## Zn/Ti co-substituted wurtzite AlN with cation-site fractions of 4.17% Zn and 4.17% Ti, stress-free, one quasi-random Al44Zn2Ti2N48 cell
HSE06 results
remark: this method missed its lab check
calculated energy gap (counting any defect levels): 4.29 eV

## gas-phase DEA reaction HfCl3(OAc) + e⁻ → HfCl2(OAc)⁻ + Cl
PBE0-D3(BJ)//ωB97X-D3(BJ) results
remark: not checked against measurements
thermodynamic threshold energy at 0 K: 4.21 eV

## amorphous WO3 with 4.1 OH per nm² (a model of tungsten's native oxide), reaction BuSH → SBu* + H* (by S-H scission; BuSH = butanethiol), 1.46 nm² cell, gas at 10 Pa
transition-state theory on HSE06-D3(BJ)//r2SCAN+rVV10 results
remark: r2SCAN+rVV10 missed its lab check on sticking probabilities; one patch of a glass that a learned potential made; with estimated vibrations
decadic logarithm of the rate coefficient in s⁻¹ for reaction out of the adsorbed state at 250 °C: 0.4

## electron-impact ion-pair formation from gas-phase OsOCl2 giving OsOCl⁺ and Cl⁻
PBE0-D3(BJ)//ωB97X-D3(BJ) results
remark: not checked against measurements; a ground state's spin is unsure
thermodynamic threshold energy at 0 K: 9.55 eV

## clean Si(001)-2×1, calculated in a cell of four dimers, reaction Ge2H6(g) → GeH3* + GeH3* (dissociative adsorption; the two halves go to facing atoms of two dimer rows) at whichever two nearby dimer atoms give the lowest path (bare Si and bare Si), 1.18 nm² cell
rev-vdW-DF2//r2SCAN+rVV10 results
remark: not checked against measurements; a state with two lone dangling bonds may have a lower, spin-polarized form; its electronic state is in doubt
E(product) − E(separated reactants): -1.83 eV

## amorphous mixed oxide of indium, gallium and zinc in the atomic proportions 4:2:3, O atom (bonded to 1 In, 1 Ga and 1 Zn; 3.48 Å from the defect) at an O vacancy holding one H (charge +1; as H on metal; the missing O was bonded to 2 In and 2 Zn; nearest metals In at 2.0 Å, Zn at 2.2 Å, In at 2.3 Å, Zn at 2.6 Å and In at 3.4 Å)
LAK on r2SCAN geometries results
remark: such values missed their lab check; a learned potential made the glass
nuclear quadrupole coupling constant C_Q of ¹⁷O: 4.54 MHz

## amorphous HfO2 with 6.7 OH per nm², reaction O-[C3H9Si]* + Hf(NMe2)4 → O-Hf(NMe2)3* + [C3H9Si]NMe2 (Hf(NMe2)4 = tetrakis(dimethylamido)hafnium) at a full inhibitor layer of hexamethyldisilazane (bound by SiMe3(NHSiMe3) + H* → SiC3H9* + SiC3H11N; 2.5 per nm²), less one molecule per cell,, 1.19 nm² cell
HSE06-D3(BJ)//r2SCAN+rVV10 results
remark: not checked against measurements; from a constrained structure, not a true saddle; one patch of a glass that a learned potential made; other bonds change too
E_TS relative to the separated reactants: -0.18 eV
E_a from the adsorbed state: 1.05 eV

## an isolated pair of neutral Fe and Mo atoms, lowest electronic state found, spin-unrestricted
scalar-relativistic MP2 results
remark: less sure, as one determinant describes the pair poorly; unlike r2SCAN's
N↑ − N↓ at 1.1 Å separation: 2
N↑ − N↓ at 1.5 Å separation: 0.00
N↑ − N↓ at 1.6 Å separation: 0.00

## a free-standing (011) film of 6 cation layers cut from polar orthorhombic (Pca21) ZrO2, polar axis c, with 1 × (OH⁻ added on the positive face and H⁺ added on the negative face) per 38 Å² cell
one-shot HSE06 on r2SCAN+rVV10 orbitals and geometries results
remark: not checked against measurements
surface energy γ (mean of both faces, relative to the crystal and free H2O at 0 K): 1.05 J m-2
relative energy ΔE taking the bulk m-phase (P21/c) and isolated H2O at 0 K as zero: 476.6 meV per cation
ΔE_bulk of the parent phase relative to the m-phase (P21/c): 62.4 meV per cation

## Zn-doped, O-deficient tetragonal ZrO2 (P42/nmc) with Zn on 9.38% of cation sites and compensating vacancies on 4.69% of O sites, stress-free, one quasi-random Zr29Zn3O61 cell
HSE06 on r2SCAN+rVV10 geometries results
remark: not checked against measurements; the tetragonal cell is distorted, and is tetragonal only on average
highest occupied level relative to that of the polar Pca2_1 phase, aligned at the anions: 0.07 eV
conduction band minimum relative to that of the polar Pca21 phase (aligned at the anions): 0.16 eV

## ordered GeSe0.75S0.25 (No. 2), zirconium replacing germanium (Zr_{Ge}), an ordered alloy, on the 2i site with 1 S + 2 Se neighbours at a mean 2.53 Å
DD-RSH-CAM results
remark: a lower state may be missing; a further charge may be stable
maximum stable charge state: 2 e
lowest stable charge state: 0.00 e

## atomic H on Cl/Ge(100)-(2×1) with a single Cl bonded to every dimer atom, coverage 0.78 per nm²
r2SCAN+rVV10 results
remark: distant slab atoms move, so it may depend on the cell's size; a bond of the surface opens
Bader charge on the adsorbate (net, positive for electron loss): -0.27 e
ΔE_vac on adsorption: -0.08 eV
absolute value of the Hirshfeld magnetic moment on the adsorbate: 0.00 Bohr magnetons

## Ga-doped layered hexagonal Al0.83Sc0.17N (50% of cation sites, layers held flat), stress-free, one quasi-random Ga24Al16Sc8N48 cell
r²SCAN results
lattice parameter a: 3.374 Å
c-axis lattice parameter: 4.462 Å

## InGaZnO4 (amorphous), Zn atom (bonded to 3 O; 3.21 Å from the defect) at an O vacancy holding one H (charge +1; as H on metal; the missing O was bonded to 2 Ga and 1 Zn; nearest metals Zn at 2.2 Å, Ga at 2.2 Å, Ga at 2.4 Å, Zn at 2.8 Å and Ga at 3.2 Å)
LAK on r2SCAN geometries results
remark: such values missed their lab check; a learned potential made the glass
⁶⁷Zn quadrupole coupling C_Q (eQV_zz/h): 52.4 MHz

## adsorbed CH3NCCH2 on Al/Ni-terminated NiAl(110)
detailed balance with unit sticking on optB88-vdW//rev-vdW-DF2 results
remark: the same calculation in rev-vdW-DF2 missed its lab check on binding energies
log10 k_des (s⁻¹) at 200 °C: -0.6
log10 k_des (s⁻¹) at 300 °C: 2.7
log10 k_des (s⁻¹) at 400 °C: 5.1

## cubic ZrC, r2SCAN structure
r2SCAN + Boltzmann transport with a constant relaxation time results
remark: this method missed its lab check on Hall coefficients for a constant mean free path; the mean Hall coefficient's sign depends on the scattering that is assumed
ordinary Hall coefficient R_0 in the weak-field limit at 295 K (negative for electron-like carriers): -1.14 ×10⁻¹⁰ m³/C

## zinc-blende GaP (F-43m), Au on Ga's site, net spin 3 μB at charge +1 and 2 μB at charge 0
r²SCAN results
remark: the spin is unsure; a lower electronic state was found; one charge would lose its carrier to a band; such barriers missed their lab check, and real ones can be far lower
E_b,p (classical, CC diagram, q = 0 before capture): 0.05 eV
Marcus barrier for hole capture in charge state 0: 0.05 eV

## bare Mo(110) versus AlN(0001), with NH2 on three in four of the top Al atoms and NH3 on the rest, initial uptake of MoCl5 after the inhibitor (dimethylamino)trimethylsilane (100 Pa; a layer with a one-molecule gap in each cell wherever it stays), precursor at 10 Pa
transition-state theory on rev-vdW-DF2//r2SCAN+rVV10 (no better than guessing on published processes) results
remark: this method missed its lab check on sticking probabilities; first steps on ideal surfaces, not a film's selectivity; this approach missed its lab check on selectivity; uptake on AlN may be too low; uptake on Mo(110) may be too high
log10 of the uptake selectivity for Mo(110) over AlN (ratio of rates) at 250 °C: 4.6
log10 of the uptake selectivity for Mo(110) over AlN (ratio of rates) at 400 °C: 4.7
log10 of the uptake selectivity for Mo(110) over AlN (ratio of rates) at 550 °C: 4.7

## gas-phase dissociation Mo(CO)3(CNMe)⁺ → Mo(CO)2(CNMe) + CO⁺, CNMe: methyl isocyanide
ωB97M-V//ωB97X-D3(BJ) results
remark: not checked against measurements; far from the other functionals
ΔE of dissociation at 0 K: 9.05 eV

## wurtzite AlN with Zn on 33.3% of the cation sites and Ta on 16.7% of the cation sites, stress-free, one quasi-random Al24Zn16Ta8N48 cell, lowest unconstrained path found for polarization reversal in 48 formula units
PBEsol results
remark: not checked against measurements
ΔE_sw (switching barrier): 44.7 meV per formula unit

## Mg/W co-substituted wurtzite AlN with cation-site fractions of 6.25% Mg and 2.08% W, stress-free, one quasi-random Al44Mg3WN48 cell
r2SCAN+rVV10 results
remark: this method missed its lab check
kt²: 8.6 %

## gaseous SnMeCl⁻, doublet, anion of: chloro(methyl)tin
ωB97X-D3(BJ) results
vibrational zero-point energy: 0.967 eV
harmonic frequency of the softest vibrational mode: 125 cm-1
highest normal-mode frequency (harmonic): 3121 cm-1

## S-doped bcc Mo Σ75 (3 -4 0)/(2 -11 10) 52.2° asymmetric GB, lowest arrangement found, 2.69 solute atoms per nm²
PBEsol + Landauer transport results
remark: the same calculation in r2SCAN missed its lab check on pure metals' clean boundaries
additional specific resistance due to the solute: 0.125 fΩ m²
resistance-area product: 1.03 fΩ m²
average probability that an electron coming from the (3 -4 0) grain is reflected: 56.0 %
average probability that an electron coming from the (2 -11 10) grain is reflected: 55.3 %
Landauer G/A: 0.5395 ×10¹⁵ S/m²

## loss of one H atom from adsorbed CCHCCH2O to the Ru(10-11) surface, leaving CCHCCHO* and H*
harmonic transition-state theory on rev-vdW-DF2 results
remark: this method missed its lab check on barriers
log10 of the forward rate constant in s⁻¹ at 200 °C: 10.3
log10 of the forward rate constant in s⁻¹ at 300 °C: 10.9
log10 of the forward rate constant in s⁻¹ at 400 °C: 11.3
log10 of the reverse rate coefficient in s⁻¹ per surface site at 300 °C, for unit coverages of the reacting species: 5.2